DFT results

We ran HSE06 hybrid DFT on MgLa2Zn (110) (Fm-3m) (slab thickness = 5.4 Å) and found that its calculated band-gap energy is 0.00 eV.

When Ta3Nb4Rh (110) (P4/mmm) (slab thickness = 6.9 Å) is calculated with r2SCAN meta-GGA, the calculated band-gap energy is 0.00 eV.

We ran HSE06 hybrid DFT on B3P2N (Cmcm) and found that its calculated band-gap energy is 0.34 eV.

When AuInTe2 (I-42m) is calculated with r2SCAN meta-GGA, the calculated band-gap energy is 1.37 eV.